Computed values

Compound; Symmetry; Case; Functional; Remark; Result
Ag2Br4Cl2Sn; I4/mmm; -; GGA-PBEsol; doubtful; "⟨ε_∞⟩ 5.604; static refractive index n(0) averaged over directions 2.367"
GeO8Si2Sn; Amm2; -; GGA-PBE; -; "crystallographic density D_x 5.393 g/cm^3; avg. NN distance r_NN 1.835 Å; unit cell dimension a 6.320 Å; lattice constant b 5.777 Å; c 12.67 Å"
Al2As5In3; I-4m2; -; GGA-PBEsol; -; calculated minimum direct band gap 0.339 eV
Ag7Co2Nd; I4/mmm; -; GGA-PBE; -; "unit cell dimension a 4.422 Å; c 20.63 Å"
STe4Zn5; R3m; -; Stillinger-Weber (force field); -; volume per atom 26.5 Å³/atom
BaLi2O7Ta2; I4/mmm; -1.5% uniaxial strain parallel to [110]; PET-OMat-S (machine-learned potential); -; "elastic strain energy 2.080 meV/atom; uniaxial tensile stress (negative in compression) -3.571 GPa"
GaInN2; P3m1; -0.75% uniaxial strain parallel to [1-100]; PET-MAD-S 1.6 (machine-learned potential); -; volume per atom 13.4 Å³/atom
Sn2Ge2SeTe3; Pm; +1% biaxial strain in the (001) plane; rev-vdW-DF2; -; calculated minimum direct band gap 0.465 eV